First-principles data

1. Ni4Ti4Si3Ge in P-43m: r²SCAN+rVV10 (remark: doubtful: it includes the strain energy of another functional's geometry) ΔE_mix vs. F-43m TiNiSi and F-43m TiNiGe -0.188 meV/atom
2. Ni4Ti4SiGe3 in P-43m: GGA-PBE (remark: doubtful: it includes the strain energy of another functional's geometry) ΔE_mix vs. F-43m TiNiSi and F-43m TiNiGe 0.226 meV/atom